DFT results

compound & case & theory & remark & result \\
\hline
the reaction Ti(CH3)* → Ti(CH2)* + H* on Al-terminated γ-TiAl(110) & - & harmonic transition-state theory on r2SCAN+rVV10//rev-vdW-DF2 & the same calculation in rev-vdW-DF2 missed its lab check on barriers; the barrier may be too low, as DFT didn't follow the whole path; the slab's lower magnetic state isn't used & log₁₀(k_−1/s⁻¹), reverse step, per site with θ = 1 for each reacting adsorbate, T = 300 °C 4.0 \\
the reaction cyclo[C(C(CH3)2)CHCHC(CH3)CHCH]* → cyclo[C(C(CH2)(CH3))CHCHC(CH3)CHCH]* + H* on Ru(0001) & - & RPBE//rev-vdW-DF2 & - & intrinsic activation energy of the surface step, from the adsorbed reactant 0.73 eV \\
gas-phase dissociation ZrCl4(thf)⁻ → ZrCl4⁻ + THF & thf: tetrahydrofuran & ωB97M-V//ωB97X-D3(BJ) & not checked against measurements & E$_{diss}$ at 0 K 0.55 eV \\
H at the Σ11 (113)[1$\bar{1}$0] STGB of Ir (fcc) & interstitial dopant, areal concentration 1.17×10¹⁸ m⁻² & r²SCAN & - & nearest-neighbour H–Ir spacing (minimum) 1.76 Å; Bader charge on the hydrogen solute -0.08 e; grain boundary expansion relative to the clean boundary, measured along the boundary normal 0.02 Å \\
bare Mo(110) & reaction MoO2Cl2 → MoOCl2* + O* at a full inhibitor layer of acetylacetone (enol) (bound by Hacac → C5H7O2* + ½ H2; 3.3 per nm²), 1.54 nm² cell & r2SCAN+rVV10 & not checked against measurements; the inhibitors move aside, over an unknown barrier & energy of the adsorbed products relative to the separated reactants -2.24 eV \\
clean monoclinic HfO$_2$(001) & ordered monolayer of the sulfonic acid C4H10O3S (R-SO3H → RSO3* + H*, R = butyl, H* on a surface anion), 3.79 × 10¹⁴ molecules/cm², 1 per cell & rev-vdW-DF2 & not checked against measurements & energy of reaction per attached molecule starting from the unfunctionalised substrate and the gas (negative if downhill) -3.09 eV; monolayer formation energy per unit area from the uncoated surface and the gas (negative if favourable) -11.7 eV/nm² \\
wurtzite AlN with Zn on 8.33% of the cation sites and Ti on 8.33% of the cation sites & stress-free, one quasi-random Al40Zn4Ti4N48 cell, single domain & PBEsol & not checked against measurements & elastic stiffness constant C$_{11}$ 347 GPa; elastic stiffness constant C$_{12}$ 140 GPa; elastic stiffness constant C$_{13}$ 115 GPa; elastic stiffness constant C$_{33}$ 304 GPa; elastic stiffness constant C$_{44}$ 100 GPa \\
saddle point for the gas-phase TiBr$_4$ + BCl$_3$ → TiBr$_3$Cl + BBrCl$_2$ ligand-exchange reaction & step 1 of the 2-step path with 2S+1 = 1 & ωB97X-D3(BJ) & - & B–Br separation for the bond created by the reaction 2.42 Å; Mayer bond order of the B–Br bond formed in the reaction 0.45 \\
reaction Ru(tmm)(CO)* → Ru(CO)* + tmm* on Al-terminated RuAl(100) & tmm: trimethylenemethane & RPBE//rev-vdW-DF2 & DFT didn't follow the whole path; an earlier saddle may be higher & intrinsic activation energy of the surface step, from the adsorbed reactant 1.02 eV \\
the gas-phase dissociation InMe(OMe) → InMe + OCH3 & - & ωB97M-V//ωB97X-D3(BJ) & not checked against measurements & D_0 1.79 eV \\
Ge(100)-(2×1):H with one H per dimer atom & full inhibitor layer of (dimethylamino)trimethylsilane (bound by SiMe3(NMe2) + H* → SiC3H9* + C2H7N), supercell area 1.28 nm², surface density 3.1 molecules per nm² & HSE06-D3(BJ)//r2SCAN+rVV10 & r2SCAN+rVV10 missed its lab check on layers' densities and losses; the full layer is unfavourable at 200 °C and 100 Pa; this layer may not form & mean ΔE$_{rxn}$ per molecule -0.15 eV; adsorption reaction energy of the weakest-bound molecule in the layer (negative = exothermic) 0.16 eV \\
SiHCl3 adsorbed on Co/Si-terminated CoSi(100) precovered with 7.7 O per nm² & 1.17 nm² cell & rev-vdW-DF2 & the surface itself rearranges; the layer rearranges into a lower form than its reference; an adsorbed state may be short-lived; it may split as it lands; the layer has a lower arrangement that the search missed & sum of net atomic Bader charges over the adsorbate 0.08 e; ΔΦ$_{ads}$ -0.49 eV; highest harmonic wavenumber of the adsorbate 2239 cm-1 \\